At the LDA level, Mn₂Cu₂Rb₂TeS₃ (C2) (remark: not the ground state) shows a magnetic moment of 1.00 μB per atom.

According to r²SCAN, a MnGe(10-10) slab (P6/mmm) (thickness t = 15.9 Å) has a magnetic moment of 1.26 μB per atom.

According to r²SCAN, a Fe₃Ti₂Zr(110) slab (P4/mmm) (thickness t = 8.4 Å) (remark: doubtful) has a magnetic moment of 0.39 μB per atom.

According to HSE, the (100) surface of RuCo2Ni3Al6 (P2/m) (18.1 Å film) has a magnetic moment of 0.24 μB per atom.

According to r²SCAN, Ni₆PtPd₃ (Pm) has a magnetic moment of 0.63 μB per atom.

According to SCAN+rVV10, AgTbTe₂ (P-42₁m) (remark: not the ground state) has a magnetic moment of 1.50 μB per atom.

According to r2SCAN+rVV10, a FeYF₆(110) slab (Fm-3m) (thickness t = 8.7 Å) has a magnetic moment of 0.61 μB per atom.

At the vdW-DF2 level, a RhCa₂F₈(001) slab (C2/m) (thickness t = 4.2 Å) shows a magnetic moment of 0.09 μB per atom.

At the GGA-PBEsol level, Ni₆CoZr (P4/mmm) shows a magnetic moment of 0.43 μB per atom.

According to r²SCAN, a NiPt₂(001) slab (I4/mmm) (thickness t = 11.0 Å) has a magnetic moment of 0.61 μB per atom.

According to TASK, NiPt₄ (I4/m) has a magnetic moment of 0.54 μB per atom.

At the PBEsol+SOC level, a MnTl₂Cl₂Br₄(101) slab (I4/mmm) (thickness t = 5.7 Å) shows a magnetic moment of 0.33 μB per atom.